First-principles data

compound; system; functional; remark; ¹⁷O quadrupole coupling constant (C_Q) [MHz]
low-density a-InGaZnO4 (ρ = 4.75 g/cm³); "O atom (bonded to 3 In; 3.11 Å from the defect) at an O vacancy holding one H (charge +1; as H on metal; the missing O was bonded to 2 In and 1 Zn; nearest metals In at 1.7 Å, In at 2.4 Å, Ga at 3.1 Å, Zn at 3.3 Å and In at 3.6 Å)"; HSE06 on r²SCAN geometries; "such values missed their lab check; a learned potential made the glass"; 6.00